compound; case; theory; remark; core-level Cu 2p3/2 binding energy (from the Fermi level, calibrated to one measured line) [eV]; core-level Cu 2p3/2 binding-energy shift (relative to the substrate's own line) [eV]; initial-state part of the Cu 2p3/2 shift (relative to the substrate's own line) [eV]; final-state (screening) part of the Cu 2p3/2 shift (relative to the substrate's own line) [eV]
bare Cu(111) slab; "surface Cu atom (bonded to 9 Cu, and to Zn of the adsorbate; level with the adsorbate-free surface's top heavy atom; one of 3 alike) beside the adsorbed product of the step ZnEt* → Zn* + Et* (earlier: ZnEt2 dissociates at its bond to Et), surface coverage 1.14 nm⁻²"; r²SCAN ΔSCF on r²SCAN+rVV10 geometries; "its lab check passed, but had no case like this; the product may have lower forms"; 932.83; 0.03; -0.02; 0.05